| formula | symmetry | system | theory | remark | magnetic moment [μ_B/atom] |
|---|---|---|---|---|---|
| TiCo2Al3 | P4/mmm | (110) surface, 4.0 Å thick film | PBEsol | doubtful | 0.06 |